Simulation summary

Sc$_{6}$Ge$_{2}$SbTe$_{3}$ (C2/m)
functional: DFT (r2SCAN)
PDOS(E$_{F}$) of scandium 3d orbitals per eV per atom of Sc: 0.40
PDOS(E$_{F}$) of germanium 4s orbitals per eV per atom of Ge: 0.001
PDOS(E$_{F}$) of germanium 4p orbitals per eV per atom of Ge: 0.049
PDOS(E$_{F}$) of antimony 5s orbitals per eV per atom of Sb: 0.002
PDOS(E$_{F}$) of antimony 5p orbitals per eV per atom of Sb: 0.055
PDOS(E$_{F}$) of tellurium 5s orbitals per eV per atom of Te: 0.001